DFT results

Within PET-OMat-S (machine-learned potential), WGeSi (space group P4/mmm) is found to have a lowest optical phonon at the zone centre (negative if imaginary) of 118.9 cm⁻¹. Measurements on Mg2SiO4 (forsterite, Pnma) find a static permittivity of 6.2 (298 K). Within PBEsol, spinel Mg2SiO4 is found to have a static dielectric constant of 8. Within HSE06, Sc2NiAl8 (space group P4/mmm) is found to have an elastic constant C33 of 213.5 GPa, an elastic constant C44 of 70.93 GPa, a Poisson's ratio (Hill average) of 0.191, a longitudinal speed of sound in a polycrystal of 7.773 km/s, a transverse speed of sound in a polycrystal of 4.802 km/s and an elastic Debye temperature of 619.7 K. Within PBEsol, B2PSb (space group R3m) (at 4 GPa) (remark: without LO-TO splitting) is found to have a highest zone-center phonon of 793 cm⁻¹. Pb5C2Ge3 (space group Cm) was studied in PET-OMat-S (machine-learned potential) (remark: without LO-TO splitting), where its highest zone-center phonon equals 432 cm⁻¹. Within vdW-DF2, AuInPd2 (space group P4/mmm) is found to have a density of states within about 0.2 eV of the Fermi level of 0.322 states/eV per atom. In the lab, MgAl2O4 (Fd-3m) shows a formation enthalpy of -2307.8 kJ/mol, or -3.417 eV/atom (spinel). MgAl2O4 spinel (space group Fd-3m) was studied in LAK (remark: doubtful: it includes the strain energy of another functional's geometry), where its formation energy equals -3.3 eV per atom. Within r²SCAN, CSi5 (space group Imm2) is found to have a density of states within about 0.2 eV of the Fermi level of 0.043 states/eV per atom, a shear modulus (Hill average) of 88.54 GPa, a Young's modulus (Hill average) of 212.9 GPa, a Poisson's ratio (Hill average) of 0.202, a Vickers hardness (empirical estimate) of 13.37 GPa and a longitudinal speed of sound in a polycrystal of 9.579 km/s. Sc2O2S (space group P63/mmc) was studied in r²SCAN, where its lowest optical phonon at the zone centre (negative if imaginary) equals 100.3 cm⁻¹, its mean lattice thermal conductivity at 300 K equals 15.19 W/(m K), its lattice thermal conductivity across the c axis at 300 K equals 16.97 W/(m K), its lattice thermal conductivity along the c axis at 300 K equals 11.63 W/(m K) and its mean lattice thermal conductivity at 300 K with a single isotope of each element equals 15.37 W/(m K). TaRuAs (space group F-43m) (-1.5% biaxial strain in the (111) plane) was studied in PET-OMat-S (machine-learned potential), where its volume equals 18 Å³ per atom. Within HSE06, RaMg2SeS2 (space group Immm) is found to have a highest zone-centre vibration of the computed cell of 316.7 cm⁻¹ and an energy of mixing from RaMg2S3 and RaMg2Se3 in the Immm structure of -3.756 meV/atom. In the lab, unstrained Ga0.25Al0.75As (alloy, F-43m) shows a smallest direct gap of 2.42 eV (300 K, Schottky barrier photoresponse). GaAl3As4 (space group P-43m) (-3% biaxial strain in the (001) plane) was studied in optB86b-vdW, where its computed smallest direct gap equals 1.207 eV. Within mTASK, Mg3ZnO4 (space group Pm-3m) (-4.5% uniaxial strain along [111], other dimensions held) is found to have a computed band gap of 4.2 eV. Within PBEsol, Pb2SiGe3 (space group Cm) is found to have a volume of 28 Å³ per atom. Mg3CdSe4 (space group R-3m) (on the lattice of Mg3ZnSe4) was studied in r²SCAN, where its static dielectric constant equals 17. Within r²SCAN, Nb6AlSn (space group Pm-3) is found to have a density of states within about 0.2 eV of the Fermi level of 1.361 states/eV per atom. Within PBEsol, MgPt2Ni (space group Cmmm) (remark: without LO-TO splitting) is found to have a highest zone-center phonon of 340 cm⁻¹. Rb2CaMgSb2 (space group P-4m2) was studied in r²SCAN, where its volume equals 37 Å³ per atom. Within HSE06, CaCdV2O7 (space group C2) (remark: doubtful: it includes the strain energy of another functional's geometry) is found to have an energy of mixing from Cd2V2O7 and Ca2V2O7 in the C2/m structure of 1.597 meV/atom. Within MACE-MPA-0+D3(BJ) (machine-learned potential), PtSn2S5Se (space group P3m1) is found to have a formation energy of -0.5 eV per atom. Al4NAs3 (space group Amm2) was studied in HSE06, where its volume equals 19 Å³ per atom. Ti4HfC4 (space group I4/m) was studied in r2SCAN+SOC, where its volume equals 12 Å³ per atom. Within r2SCAN+D3(BJ)+SOC, BiIn2SbTe6 (space group Cm) (+2.25% shear strain between [100] and [010]) (remark: doubtful: the k-mesh, or the interpolation on it, may be too coarse) is found to have a density of states within about 0.2 eV of the Fermi level of 0.092 states/eV per atom. Within TM, Ti3Mn3IrRh2Sn3 (space group Imm2) (remark: doubtful: the cell isn't fully relaxed) is found to have a volume of 15 Å³ per atom.